When La2BeGeO6 (C2) is calculated with r2SCAN, the shear modulus G is 52 GPa and the Young's modulus (Y) is 138 GPa.

We ran PBEsol on V₇TaO (I4̄m2) and found that its mean atomic volume is 12.7 Å³ per atom.